Pd3W2MoHf6 (Cmmm) was studied in r2SCAN, where its volume equals 18.1 Å³/atom.
Within PBE0, Ru3As7P5 (P1) (+3% uniaxial strain along [010]) is found to have a calculated band gap of 1.99 eV.
Within Stillinger-Weber (force field), ordered Cd0.4Zn0.6S0.4Te0.6 (R3m) is found to have a lowest optical phonon at the zone centre (negative if imaginary) of 36.52 cm⁻¹.
Within rVV10, B2PN (Amm2) (remark: doubtful: the cell and its end members may not have kept one structure) is found to have an energy of mixing from BN and BP in the Fmm2 structure of 397.8 meV/atom.
Within PBEsol, Al2IrRu3Ti2 (I-4m2) is found to have a calculated band gap of 0.00 eV.
Within r2SCAN, Fr2KScI6 (Fm-3m) is found to have a volume of 48.3 Å³/atom.
ordered Ni2Sn0.5Si0.5O4 (F-43m) was studied in DD-r²SCANH, where its largest spin moment on one atom equals 1.713 μB.
Hf4N4At3Br (Fmm2) was studied in PET-MAD-S 1.6+D3(BJ) (machine-learned potential), where its energy of formation equals -1.73 eV/atom.
AgPdLa2Ge2 (P-6m2) was studied in MACE-MPA-0 (machine-learned potential), where its shear modulus (Hill average) equals 25.94 GPa, its Young's modulus (Hill average) equals 68.67 GPa, its elastic constant C11 equals 127.3 GPa, its elastic constant C12 equals 67.85 GPa, its elastic constant C13 equals 45.56 GPa and its elastic constant C33 equals 63.68 GPa.
Within r2SCAN, LaO2 (C2/m) is found to have a calculated smallest direct gap of 4.207 eV.
Within r2SCAN, beta-Ga2O3 (C2/m) (-1.5% biaxial strain in the (001) plane) is found to have an energy relative to the unstrained cell of 5.396 meV/atom and a mean in-plane stress, positive in tension of -5.262 GPa.
Zr2TaC2 (C2/c) was studied in r2SCAN, where its energy of formation equals -0.86 eV/atom.